Simulation summary

Within DFT-r2SCAN, Si substituting for P (site 1 of 8) in In3Al5P8 in R3m (1 in 24) is found to have a lattice constant a of 3.977 Å, a lattice constant c of 78.71 Å, a mean distance from the doped site to its 4 nearest neighbours of 2.498 Å and a change in volume per atom of 0.308 %.